First-principles data

Ga on Si's site next to interstitial H in zinc-blende SiGe in F-43m (an ordered alloy, charge -1, spin 1/2, about Cs symmetry, nucleus: Ge with 4 Si at 2.39 to 2.40 Å, 5.81 Å from the atom with the most spin) was studied in PBEsol on HSE06 geometries (remark: this charge is never the stable one; probably depends on the cell's size; the isotropic part lacks core polarization), where its isotropic ⁷³Ge hyperfine constant equals -19.6 MHz and its uniaxial part (A∥ − A_iso)/2 of the Ge-73 hyperfine tensor equals -0.14 MHz. Within r2SCAN on HSE06 geometries, a vacancy of O next to a vacancy of O in theta-Al2O3 in C2/m (charge -1, spin 1/2, on the O site with 3 Al at a mean 1.83 Å and the O site with 3 Al at a mean 1.79 Å, about C1 symmetry, nucleus: O with 3 Al at 1.79 to 1.87 Å, 4.2 Å from the atom with the most spin) is found to have an oxygen-17 quadrupole coupling constant (QCC) of 2.39 MHz and a Voronoi atomic spin population ρ of 0.023 electrons. Within r2SCAN ΔSCF on r2SCAN+rVV10 geometries, a C atom (in C8H10O2Ru; bonded to 3 H and C; one of 2 alike) of the adsorbed product of the step Ru(dmbd)(CO)3 → Ru(dmbd)(CO)2* + CO* (dmbd = 2,3-dimethylbutadiene) on pristine Ta(110) (coverage 0.81 per nm²) (remark: not checked against measurements; the product may have lower forms) is found to have an initial-state part of the C 1s shift (relative to C bonded to 3 H and C in gaseous Ru(dmbd)(CO)3, after adding the adsorbate-free surface's work function) of 0.34 eV. An In atom (bonded to 5 O; 2.84 Å from the defect) at an O vacancy holding two H (charge +2; as one H on metal and a hydroxyl; the missing O was bonded to 2 In and 2 Zn; nearest metals In at 2.1 Å, In at 2.1 Å, Zn at 2.2 Å, Zn at 2.5 Å and Ga at 3.4 Å) in amorphous InGaZnO4 (cooled at 3 K/ps) was studied in DFT-r2SCAN (remark: such values missed their lab check, which had only other elements; a learned potential made the glass), where its C_Q(¹¹⁵In) equals 265 MHz and its asymmetry parameter of the nuclear quadrupole interaction equals 0.06. AlN (P63mc) with Te on 6.25% of the N sites (3.0×10²¹ cm⁻³) (periodic array of neutral dopants, at the undoped r2SCAN lattice, no spin-orbit coupling) was studied in LAK on r2SCAN geometries (remark: not checked against measurements; the structure may be peculiar to so small a cell), where its theoretical band center of the majority-spin Te p states within the gap relative to E_VBM equals 0.86 eV, its theoretical bottom of the majority-spin Te p level in the gap above the valence band edge equals 0.54 eV, its theoretical top of the majority-spin-channel Te p defect band in the gap, referenced to the VBM equals 1.36 eV, its electron filling of the majority-spin tellurium p level in the bandgap equals 100 % and its majority-spin Te p gap-level weight on Te equals 47 %. A C atom (bonded to H, 2 C and Zr; one of 5 alike) of intact adsorbed ZrCp(NMe2)3 on pristine Al(111) (coverage 0.91 per nm²) was studied in RPBE ΔSCF on r2SCAN+rVV10 geometries (remark: not checked against measurements; partly dissociated, with a bond stretched by over 18%), where its core-level C 1s binding-energy shift (relative to C bonded to H, 2 C and Zr in gaseous ZrCp(NMe2)3, after adding the adsorbate-free surface's work function) equals -0.75 eV. Within DFT-HSE06, an interstitial molybdenum atom in ordered Ga0.5Al0.5Sb in P-4m2 (an ordered alloy, with the pure elements as reservoirs) (remark: a lower state may be missing; a hybrid suits this metal reservoir poorly; not checked against measurements) is found to have an energy of defect formation with the Fermi level at the gap centre of 2.92 eV, a most stable charge state with the Fermi level at midgap of 0.00 e, an E_form at the VBM (q = +2) of 2.37 eV, an E_form at the VBM (q = +1) of 2.42 eV and an E_form at the VBM (q = 0) of 2.92 eV. Within PBE0-D3(BJ), the gas-phase reaction GaCl2(NHtBu) → GaCl2(NH2) + Me2C=CH2 (remark: not checked against measurements) is found to have an entropy of activation at 298 K and 1 bar (one step) of 11 J/(mol K). An O atom (bonded to 2 Si at 1.61 to 1.62 Å with an angle of 132°; 2.2 Å from the defect's centre; 5.7 Å into the amorphous SiO2 from the other interface) at an O vacancy (charge 0; 5.8 Å into the amorphous SiO2 from the interface) in a stack of orthorhombic Hf0.5Zr0.5O2(100) on amorphous SiO2 was studied in DFT-HSE06 (remark: one small model of the interface; the alloy is an ordered stand-in), where its IAO partial charge on O in the ground state equals -0.92 e. Within CCSD(T)//ωB97X-D3(BJ), the gas-phase dissociative electron attachment e⁻ + SbCl3(py) → SbCl2(py)⁻ (as loosely held pieces) + Cl (py: pyridine) (remark: not checked against measurements) is found to have a thermochemical onset at 0 K of 1.55 eV. gaseous PtCl2(cod) (name: dichloro(1,5-cyclooctadiene)platinum) was studied in binary-encounter-Bethe (BEB) theory on Hartree-Fock orbitals with an ωB97M-V threshold (remark: not checked against measurements), where its total ionization cross section at an incident electron energy of 70 eV equals 29.8 Å², its total ionization cross section at an incident electron energy of 100 eV equals 29.1 Å², its total ionization cross section at an incident electron energy of 200 eV equals 23.2 Å², its total ionization cross section at an incident electron energy of 500 eV equals 13.6 Å² and its total ionization cross section at an incident electron energy of 1000 eV equals 8.27 Å². Within DFT-r2SCAN, an O atom (bonded to 2 In and 2 Zn; 3.33 Å from the defect) (the higher in coupling of 2 such) at an O vacancy (charge +2; the missing O was bonded to 2 In and 2 Zn; nearest metals In at 2.2 Å, Zn at 2.5 Å, Zn at 2.5 Å, Zn at 2.9 Å and Zn at 3.2 Å) in amorphous In-Ga-Zn oxide (In:Ga:Zn = 5:1:6) (remark: such values missed their lab check; a learned potential made the glass; includes a lasting rearrangement of the glass) is found to have a C_Q(¹⁷O) of 3.63 MHz and an asymmetry parameter of the nuclear quadrupole interaction of 0.53. The reaction Zn(N2H4)2* + 2 F* → Zn vacancy + ZnF2(N2H4)2(g) at a top Zn atom (originally bonded to 5 F) on ZnF2(110) (1.65 nm² cell) was studied in rev-vdW-DF2//r2SCAN+rVV10 (remark: not checked against measurements; a state may be metastable), where its desorption energy of the etching product equals 4.00 eV. Within DFT-r2SCAN, selenium at the arsenic position adjacent to zinc at the gallium position in zincblende GaAs in F-43m (charge 0, atom: Se with 3 Ga at 2.52 to 2.53 Å and 1 Zn at 2.58 Å, part of the defect) is found to have a net Bader charge on Se in the ground state of -0.75 e. Within RPBE//rev-vdW-DF2, the reaction Co(iPr-amd)2* + H* → Co(iPr-amd)* + HiPr-amd* on Si-terminated CoSi2(111) (HiPr-amd: N,N'-diisopropylacetamidine, iPr-amd: N,N'-diisopropylacetamidinate) (remark: the saddle is only one stage's, and another may be higher; DFT didn't follow the whole path) is found to have an Ea relative to separately adsorbed reactants of 1.70 eV. Ti on Hf's site next to a vacancy of Si in HfSiO4 in I41/amd (charge -1, spin 1/2, about C2v symmetry, nucleus: Hf with 8 O at 2.12 to 2.18 Å, 2.14 Å from the atom with the most spin) was studied in r2SCAN on HSE06 geometries, where its Voronoi atomic spin population ρ equals -0.016 electrons. Vanadium at the silicon position adjacent to a vacant carbon site in 4H-SiC in P6_3mc (4H polytype, charge +2, spin 1/2, on the hexagonal site of C and the quasi-cubic site of Si, about Cs symmetry, nucleus: C with 3 Si at 1.89 to 1.90 Å and 1 V at 2.06 Å, 2.06 Å from the atom with the most spin) was studied in DFT-HSE06, where its isotropic HFCC for ¹³C equals -24.3 MHz, its ¹³C anisotropic hyperfine parameter b (A∥ = a + 2b) equals 1.57 MHz, its Voronoi atomic spin population ρ equals -0.015 electrons, its s-orbital spin population in the atom's PAW sphere equals -0.004 electrons and its p-projected spin magnetization within the atom's PAW sphere equals -0.019 electrons. Within r2SCAN+rVV10 with HSE06 band edges, an interstitial tantalum atom in ordered Mg0.5Zn0.5Se in P-4m2 (an ordered alloy, with the pure elements as reservoirs) (remark: a lower state may be missing; not checked against measurements) is found to have an energy of defect formation with the Fermi level at the gap centre of 3.48 eV and a most stable charge state with the Fermi level at midgap of 2 e. Within RPBE//r2SCAN+rVV10, the reaction GeH3C4H9(g) → GeH2C4H9* + H* (dissociative adsorption) at the two atoms of one dimer (bare Ge and bare Ge) on clean Ge(001)-2x1 (2.56 nm² cell) (remark: not checked against measurements) is found to have an E_ads of the unreacted molecule (negative = bound) of 0.19 eV and a reaction energy ΔE, separated reactants → product of -0.76 eV. Within DFT-r2SCAN, Hf_In defect near the interface between amorphous HfO2 and the amorphous In2O3 beneath it (4.1 Å into the amorphous In2O3 from interface 1, at a site bonded to 6 O) (remark: one site in one model; shallow levels aren't counted) is found to have a charge state stable throughout the band gap of amorphous In2O3 of 1 e. An O atom (neighbours Ga at 1.91 Å (which has 4 O), Ga at 1.98 Å (4 O), In at 2.19 Å (5 O), In at 2.26 Å (6 O); 2.0 Å from the defect) at an O vacancy (charge +2; the missing O was bonded to 1 In and 2 Ga; nearest metals Ga at 1.8 Å, In at 2.4 Å, Ga at 2.7 Å, Ga at 3.2 Å and In at 3.6 Å) in In-Ga-Zn oxide (amorphous, 1:1:2 metal atomic ratio) (1 eV broadening, energy scale calibrated to ZnO's measured peak) was studied in r2SCAN with half a core hole (remark: not checked against measurements; a learned potential made the glass), where its cross section at the 1st of 4 maxima in the O K-edge NEXAFS spectrum equals 1.50 Mb, its O K-edge XAS peak cross-section (peak 2 of 4) equals 0.98 Mb, its photoabsorption cross-section σ at the 3rd of 4 O K-edge peaks equals 0.69 Mb and its cross section at the 4th of 4 maxima in the O K-edge XANES equals 0.46 Mb. Manganese at the gallium position adjacent to an interstitial lithium atom in wurtzite GaN (charge +1, spin 2, about C1 symmetry, nucleus: Ga with 4 N at 1.89 to 2.01 Å and 1 Li at 2.33 Å, 3.4 Å from the atom with the most spin) was studied in DFT-HSE06, where its e²qQ/h for ⁶⁹Ga equals -24.1 MHz, its nuclear quadrupole coupling asymmetry η equals 0.54, its Voronoi atomic spin population ρ equals 0.008 electrons, its s-orbital spin population in the atom's PAW sphere equals 0.004 electrons, its p-projected spin magnetization within the atom's PAW sphere equals 0.005 electrons and its atomic d spin population ρd (PAW sphere) equals 0.001 electrons. Within DFT-r2SCAN, an O atom (bonded to 1 In and 2 Zn; 3.70 Å from the defect) at an O vacancy holding one H (charge -1; as H on metal; the missing O was bonded to 2 In and 2 Zn; nearest metals Zn at 1.9 Å, In at 1.9 Å, Zn at 2.4 Å, In at 2.6 Å and Zn at 3.0 Å) in non-crystalline In-Zn oxide of metal composition In:Zn = 1:2 (remark: not checked against measurements; a learned potential made the glass; it may ionize in a larger cell; metals trap two of the electrons, and in HSE06 such forms are almost never as stable as charge +1; without the cell's charged background, about 0.2 eV higher per unit of positive charge; with the core hole its sign may differ) is found to have an initial-state ΔBE(O 1s) vs. the O mean in the defect-free film of -0.36 eV and a change in the atom's initial-state O 1s binding energy on introducing the defect of -0.35 eV. Within HSE06 ΔSCF on r2SCAN+rVV10 geometries, a surface Zr atom (bonded to 6 O, and to Cl of the adsorbate; 1.1 Å below the adsorbate-free surface's top heavy atom) beside the adsorbed product of the step O-H* + AlMe2Cl → O-AlMeCl* + CH4 on OH-terminated m-ZrO2(001) (7.5 bridging OH nm⁻²) (coverage 0.93 per nm²) (remark: its lab check passed, but had no case like this; its calibration, in a metal, may not carry over; the product may have lower forms; less sure for a transition metal in a compound) is found to have a BE(Zr 3d5/2) relative to E_vac of the surface prior to adsorption (single-line experimental calibration) of 186.67 eV. gaseous RuO2Br (name: bromodioxoruthenium) was studied in G0W0@ωB97X-D3(BJ)//ωB97X-D3(BJ) (remark: not checked against measurements), where its binding energy of occupied level 7 counted down from the HOMO, degenerate levels counted once equals 13.5 eV, its binding energy of occupied level 8 counted down from the HOMO, degenerate levels counted once equals 14.5 eV, its binding energy of occupied level 9 counted down from the HOMO, degenerate levels counted once equals 15.4 eV, its binding energy of occupied level 10 counted down from the HOMO, degenerate levels counted once equals 15.8 eV, its binding energy of occupied level 11 counted down from the HOMO, degenerate levels counted once equals 16.3 eV and its binding energy of occupied level 12 counted down from the HOMO, degenerate levels counted once equals 16.6 eV. The recoil ejection of H from the surface of Si(111), with one H on each top Si atom, then modified (added H: 10.4 per nm²) (kick along the outward normal to the H atom, which has 1 H-Si bond to the surface and is outermost, 1.15 nm² cell at 0 K, one trajectory after a recoil of 3.809 eV) was studied in r2SCAN molecular dynamics, where its magnetization integrated over the atomic spheres of the H at 2.11 fs equals 0.00 Bohr magnetons, its magnetization integrated over the atomic spheres of the H at 4.92 fs equals 0.00 Bohr magnetons, its magnetization integrated over the atomic spheres of the H at 9.26 fs equals 0.32 Bohr magnetons and its magnetization integrated over the atomic spheres of the H at 14.45 fs equals 0.36 Bohr magnetons. Within r2SCAN+rVV10, a surface O atom (bonded to Ti; accepting 2 H bonds from O; 0.2 Å below the adsorbate-free surface's top heavy atom) beside reacted 1,3-dimethylimidazol-2-ylidene (turned into C5H9N2 (with H from the slab, with no bond to the surface)) on (001)-oriented anatase TiO2 after surface hydroxylation (4.7 × 10¹⁴ terminal OH groups/cm²) (coverage 0.78 per nm²) (remark: the real surface's full reconstruction is left out; other products may be lower) is found to have a d_O-Ti of 1.70 Å and a shortest HB length rHB (H to acceptor, accepted from O–H) of 1.56 Å. Within DFT-r2SCAN, an In atom (neighbours O at 2.09, 2.12, 2.22 and 2.31 Å; H at 1.75 Å; nearest metal In at 3.13 Å; 1.75 Å from the defect) at an O vacancy holding two H (charge +2; as one H on metal and a hydroxyl; the missing O was bonded to 3 In and 1 Zn; nearest metals Zn at 1.7 Å, In at 2.0 Å, In at 2.6 Å, In at 3.0 Å and In at 3.6 Å) in amorphous In-Zn oxide (In:Zn = 1:3) (remark: not checked against measurements; a learned potential made the glass; without the cell's charged background, about 0.2 eV higher per unit of positive charge; with the core hole its sign may differ) is found to have an initial-state ΔBE(In 1s) vs. the In mean in the defect-free film of 0.19 eV and a change in the atom's initial-state In 1s binding energy on introducing the defect of 0.21 eV. a Pca2_1 Hf0.5Zr0.5O2 (011) slab in vacuum (8 cation layers) (polar axis c, Hf and Zr in alternate planes, with 1 × (NH2⁻ added on the positive face and H⁺ added on the negative face) per 37 Å² cell) was studied in PBEsol on r2SCAN+rVV10 geometries (remark: not checked against measurements; the bare film is only metastable), where its reaction energy relative to the bare film per pair of charges added to the surfaces, with uptake of NH3 (negative if favorable) equals -2.019 eV. Within r2SCAN+rVV10, the reaction H2 → H* + H* (dissociative adsorption) on clean, OH-free siloxane surface of α-quartz SiO2(0001) (1.44 nm² cell) (remark: another bond may react more easily; may be largely strain; one edge is a state of the slab's back) is found to have a theoretical thin-slab Eg including surface states in the adsorbed-product state of 5.99 eV. A substitutional cadmium dopant in Hf in P6_3/mmc was studied in optB86b-vdW on r2SCAN geometries (remark: not checked against measurements), where its solution energy of Cd relative to bulk Cd equals 0.09 eV. Within HSE06 ΔSCF on r2SCAN+rVV10 geometries, an F atom (bonded to Si; F-Si 1.58 Å) of intact adsorbed SiF4 on bare monoclinic HfO2(-111) (coverage 0.76 per nm²) (remark: its lab check passed, but had no case like this; at best metastable, as a reacted form is lower) is found to have a BE(F 1s) relative to E_vac of the surface prior to adsorption (single-line experimental calibration) of 691.55 eV.